DFT results

- intermetallic Ta2NbIn [P4/mmm, tetragonal]: r²SCAN formation energy -0.01 eV per atom
- TiIrAl [P-62m]: LDA density of states within about 0.2 eV of the Fermi level 0.447 states/eV per atom
- zirconium copper aluminum silicide Zr3CuAl3Si2 [P-62m, hexagonal]: GGA-PBEsol (remark: doubtful: the average over energy may be far from the value at the Fermi level itself, and can even change the other way) density of states within about 0.2 eV of the Fermi level 0.386 states/eV per atom
- BiPTe2S [P2/m, monoclinic]: rVV10 formation energy -0.07 eV per atom
- aluminum niobium oxide AlNbO4 [F-43m, cubic], at a pressure of 4 GPa: HSE06+BSE energy of the lowest bright exciton 4.210 eV, refractive index at 589 nm with excitons 1.619
- indium copper antimonide InCuSb [F-43m, cubic]: GGA-PBEsol Drude plasma energy (mean over directions) 7.497 eV, resistivity times mean free path, ρλ (mean over directions) 10.01 10⁻¹⁶ Ω m²
- indium gallium phosphide InGa3P4 [R3m, rhombohedral], fixed InGa3As4 cell: CAM-B3LYP theoretical band gap 3.56 eV
- Ga3AlAsN3 [Pm, monoclinic]: MACE-MPA-0 (machine-learned potential) (remark: without LO-TO splitting) highest zone-center phonon frequency 563 cm⁻¹
- lead titanium fluoride PbTiF6 [Fm-3m, cubic], ε_[001] = +3%, uniaxial: HSE theoretical band gap 5.58 eV
- NaLi2Zr3Rh3Sn3 [Imm2, orthorhombic]: HISS (remark: doubtful) hole mass (harmonic mean over directions) 0.525 m_e
- Mg3Y3PtSi2 [P-62m]: PET-OMat-S (machine-learned potential) volume 21.4 Å³ per atom
- yttrium scandium indium nitride Y2ScInN4 [Pmmm, orthorhombic], at a pressure of 2.5 GPa: HSE theoretical smallest direct gap 1.763 eV
- Cd2AsBr [I-42d, tetragonal]: PET-OMAD-S (machine-learned potential) shear modulus (Hill average) 9.75 GPa, Young's modulus (Hill average) 26.70 GPa, elastic constant C11 38.28 GPa, elastic constant C12 29.20 GPa, elastic constant C13 31.16 GPa, elastic constant C33 51.18 GPa
- beryllium zinc cadmium selenide BeZnCd2Se4 [P-42m, tetragonal]: r²SCAN static dielectric constant 9.7
- yttrium iridium boride YIr3B2 [P6/mmm, hexagonal]: HSE density of states within about 0.2 eV of the Fermi level 0.194 states/eV per atom
- intermetallic MnRuNiAl [F-43m, cubic]: GGA-PBEsol formation energy -0.32 eV per atom
- FrRb2I2Br [Cm]: PET-MAD-S 1.6 (machine-learned potential) transverse speed of sound in a polycrystal 1.121 km/s, elastic Debye temperature 99.93 K
- intermetallic MgTi5 [P-6m2, hexagonal], at a pressure of 10 GPa: EAM (force field) (remark: without LO-TO splitting) highest zone-center phonon frequency 363 cm⁻¹
- intermetallic NbMoCuAl3 [R3m, rhombohedral]: PET-OMAD-S (machine-learned potential) (remark: without LO-TO splitting) highest zone-center phonon frequency 552 cm⁻¹
- zirconium tungsten silicide ZrWSi [Ima2, orthorhombic]: GGA-PBEsol lowest optical phonon at the zone centre (negative if imaginary) 105.3 cm⁻¹, electron-phonon coupling constant λ 0.253, electrons' mean free path at 300 K 6.023 nm
- Cs2LiAgThO4 [Cm, monoclinic]: GGA-PBEsol shear modulus (Hill average) 22.22 GPa, Young's modulus (Hill average) 57.76 GPa, Poisson's ratio (Hill average) 0.300, longitudinal speed of sound in a polycrystal 3.399 km/s, transverse speed of sound in a polycrystal 1.817 km/s
- intermetallic HfTiMoZn [P4mm, tetragonal]: vdW-DF3-opt2 volume 16.6 Å³ per atom
- stranskiite (CuZn2As2O8): MACE-MPA-0 (machine-learned potential) lowest optical phonon at the zone centre (negative if imaginary) 88.12 cm⁻¹
- Si5C2Ge3 [Cm]: HSE density of states within about 0.2 eV of the Fermi level 0.050 states/eV per atom